Calculated properties

compound; space group; system; functional; electronic density of states near the Fermi level (within about 0.2 eV) [states/eV per atom]
W2MoSi6; C2/m; (100) surface, 7.8 Å film; DFT-r2SCAN; 0.479
CuNbZrLi(010); Pmm2; 10.9 Å slab; DFT-PBE; 0.930